Measurements on Co0.5Ni0.5 (alloy, fcc, Fm-3m) find a saturation moment per atom of 1.173 μB (298 K). DFT (PBEsol) predicts that CoNi [P4/nmm] has a net magnetization of 1.11 μB per atom.
hybrid DFT (HSE06) gives Cu2GeSTe2 [Imm2] an electronic density of states near the Fermi level (within about 0.4 eV) of 0.173 states/eV per atom.
DFT (r2SCAN) predicts that Y2CdZn [Pmma] has an electronic density of states near the Fermi level (within about 0.4 eV) of 0.775 states/eV per atom.
DFT-LDA gives Sr2FeRuO6 [Fm-3m] (remark: doubtful: it includes the strain energy of another functional's geometry) a formation energy of -2.37 eV/atom.